Computed values

r2SCAN meta-GGA run on diffusion of the pair of substitutional Al and a vacancy on Si sites along the Σ11 (113)[1-10] symmetric tilt grain boundary in fluorite NiSi2 (remark: not checked against measurements) finished: segregation energy from the same defect in bulk NiSi2 (negative if bound) = -0.54 eV